Simulation summary

With HSE06, we obtain for As on Si's site next to Mg on Si's site in 4H-SiC (space group P63mc) (4H polytype, charge +1, spin 1, on the hexagonal site of Si and the quasi-cubic site of Si, about Cs symmetry, nucleus: Si with 4 C at 1.86 to 1.90 Å, 1.86 Å from the atom with the most spin) (remark: the isotropic part lacks core polarization) an isotropic ²⁹Si hyperfine coupling a of 14.9 MHz and an axial ²⁹Si hyperfine coupling b (A∥ = a + 2b) of 0.14 MHz.
Calculations on Ge on Si's site next to Se on Si's site in diamond cubic Si (space group Fd-3m) (charge +1, spin 1/2, about C3v symmetry, nucleus: Si with 4 Si at 2.35 to 2.36 Å, 5.78 Å from the atom with the most spin, mean of 3 alike) with PBEsol on HSE06 geometries (remark: probably depends on the cell's size; the isotropic part lacks core polarization) yield an isotropic ²⁹Si hyperfine coupling a of -16.6 MHz and an axial ²⁹Si hyperfine coupling b (A∥ = a + 2b) of -0.47 MHz.